* Y8PTe3Se3 (space group R-3m): r²SCAN+rVV10 width of hyperbolic range 0.00 eV, mean interband ε2 from 800 to 2500 nm 28
* La3CuN (space group P4/mbm): r²SCAN+rVV10 width of hyperbolic range 0.00 eV, mean interband ε2 from 800 to 2500 nm 36
* BaSr2Zn3 (space group P4/mmm): r2SCAN width of hyperbolic range 0.00 eV, mean interband ε2 from 800 to 2500 nm 29
* SrAlSi (space group P-6m2): r2SCAN width of hyperbolic range 0.12 eV, mean interband ε2 from 800 to 2500 nm 7.7
* Ca3Mg7Al2 (space group R-3m): r2SCAN width of hyperbolic range 0.00 eV, mean interband ε2 from 800 to 2500 nm 55
* LaY2Mg3Pt3 (space group Amm2): r2SCAN width of hyperbolic range 0.00 eV, mean interband ε2 from 800 to 2500 nm 40
* La5Zn (space group P4/mmm): r2SCAN width of hyperbolic range 0.00 eV, mean interband ε2 from 800 to 2500 nm 43
* Y4RhSn8 (space group Pmm2): r2SCAN width of hyperbolic range 0.00 eV, mean interband ε2 from 800 to 2500 nm 39
* MgZn10In (space group Pmmm): r2SCAN width of hyperbolic range 0.00 eV, mean interband ε2 from 800 to 2500 nm 80
* La5PdGa4 (space group P4/mmm): r2SCAN width of hyperbolic range 0.00 eV, mean interband ε2 from 800 to 2500 nm 47
* MnCo8 (space group I4/mmm): r2SCAN width of hyperbolic range 0.00 eV, mean interband ε2 from 800 to 2500 nm 35
* Np2MnIr3 (space group R-3m): r2SCAN width of hyperbolic range 0.00 eV, mean interband ε2 from 800 to 2500 nm 45
* Gd2Co2Al (space group Immm): r2SCAN width of hyperbolic range 0.00 eV, mean interband ε2 from 800 to 2500 nm 35
* CaPd6Ag6 (space group Immm): r2SCAN width of hyperbolic range 0.00 eV, mean interband ε2 from 800 to 2500 nm 33
* La2Pt3InAl4 (space group P-4m2): r2SCAN width of hyperbolic range 0.00 eV, mean interband ε2 from 800 to 2500 nm 32
* NiPtTe2 (space group P3m1): r²SCAN+rVV10 width of hyperbolic range 0.00 eV, mean interband ε2 from 800 to 2500 nm 23
* CaLa5In6 (space group Cmmm): r2SCAN width of hyperbolic range 0.00 eV, mean interband ε2 from 800 to 2500 nm 34
* Ba4TeI4 (space group C2/m): r²SCAN+rVV10 width of hyperbolic range 0.07 eV, mean interband ε2 from 800 to 2500 nm 5.7
* Y6PtAu5 (space group Immm): r2SCAN width of hyperbolic range 0.00 eV, mean interband ε2 from 800 to 2500 nm 26
* YMgZn11 (space group C2/m): r2SCAN width of hyperbolic range 0.00 eV, mean interband ε2 from 800 to 2500 nm 50
* Y2Cu3ZnAl4 (space group P-4m2): r2SCAN width of hyperbolic range 0.00 eV, mean interband ε2 from 800 to 2500 nm 29
* BaPd2InSi (space group P4/nmm): r2SCAN width of hyperbolic range 0.00 eV, mean interband ε2 from 800 to 2500 nm 36
* Sr2AgGa3 (space group Fmmm): r2SCAN width of hyperbolic range 0.00 eV, mean interband ε2 from 800 to 2500 nm 36
* LaMgZn11 (space group C2/m): r2SCAN width of hyperbolic range 0.00 eV, mean interband ε2 from 800 to 2500 nm 53